Computed values

Compound	Space group	System	Theory	Remark	Calculated E_gap [eV]	experimental value
MgSbF5	P21/c, monoclinic	start: r²SCAN	GW (G₀W₀@r2SCAN)	-	7.66	-
Pd3Ce4Sb8	P-4m2, tetragonal	-	r2SCAN meta-GGA	-	0.00	-
RuCo8Ge8Te7	P1, triclinic	-	HSE06 hybrid DFT	-	0.47	-
Pb4Bi2S7	Cmcm	-	HSE06 hybrid DFT	-	1.08	-
pyrochlore samarium dititanate	-	-	HSE06 hybrid DFT	4f levels left out	4.49	optical gap 3.8 eV (pyrochlore, powder, 298 K, direct, UV-visible absorption Tauc plot)
CdLaCsS3	Cmcm, orthorhombic	-	HSE06 hybrid DFT	-	3.64	-
AlLi4SbO6	C2, monoclinic	-	HSE06 hybrid DFT	-	6.01	-
Ti8Pb	I4/mmm	-	r2SCAN meta-GGA	-	0.00	-
NbO5As	P4/n, tetragonal	-	HSE06 hybrid DFT	-	4.74	-
NaSbBr4	P2/c, monoclinic	-	HSE06 hybrid DFT	-	3.36	-
PbGa4Sb2Te	I-42m, tetragonal	-	HSE06 hybrid DFT	-	0.21	-
Co2GdSi2	I4/mmm, tetragonal	-	r2SCAN meta-GGA	-	0.00	-
CrGa7La8O24	P-1, triclinic	-	HSE06 hybrid DFT	-	5.03	-
rhombohedral bismuth(III) selenide	R-3m, rhombohedral	-	HSE06 with spin-orbit coupling	-	0.09	band gap 0.27 eV (tetradymite, 298 K)
antifluorite Mg2Ge	Fm-3m	-	B3LYP	-	1.23	band gap 0.54 eV (antifluorite, 298 K)
TcCd15Hg16O16Se16	P1, triclinic	-	r2SCAN meta-GGA	-	0.00	-
Ga8O5(BO4)(BO3)3	Cm	-	HSE06 hybrid DFT	-	4.82	Ga8O5(BO4)(BO3)3 (C2/m): band gap 4.46 eV (powder, sol-gel synthesis)
TiHf15O32	Cm, monoclinic	-	r2SCAN meta-GGA	-	2.97	-
NaSr3Be3B3O9F4	R3m, rhombohedral	-	HSE06 hybrid DFT	-	6.77	-
chalcopyrite SnBeP2	-	-	HSE06 hybrid DFT	-	1.63	-
Gd2CaO4	Pnma, orthorhombic	-	HSE06 hybrid DFT	-	5.00	-
TlPt5As	P4/mmm, tetragonal	-	r2SCAN meta-GGA	-	0.00	-
Rb3NaNb4P8O32	P1, triclinic	-	HSE06 hybrid DFT	-	4.42	-
Bi3SbSe6	R3m, rhombohedral	-	HSE06 hybrid DFT	-	0.67	-
AlCuGeSe4	I-4, tetragonal	-	HSE06 hybrid DFT	-	2.20	AlCuGeSe4 (tetragonal): band gap 2.25 eV
Ag3BO3 (silver orthoborate)	R-3c, rhombohedral	-	HSE06 hybrid DFT	-	2.23	-
CsSnTeSe2	P-1	-	HSE06 hybrid DFT	-	1.35	-
TiAlCa2Si2O9F	P1, triclinic	-	HSE06 hybrid DFT	-	5.24	-
Ti15ZrCa8O40	Cm, monoclinic	-	r2SCANh	-	4.39	-
SnMnCdO4	Imma, orthorhombic	-	HSE06 hybrid DFT	-	0.75	-
CsRbS	P4/nmm	-	HSE06 hybrid DFT	-	3.16	-
HfSe2S	P21/m	-	G0W0 with spin-orbit coupling	-	1.36	-